Calculated properties

Task: estimate the ωB97M-V//ωB97X-D3(BJ) result for the gas-phase DEA reaction SiHFBrI + e⁻ → SiHFBr⁻ + I (remark: not checked against measurements).
Answer: thermochemical threshold Eth(0 K) 0.89 eV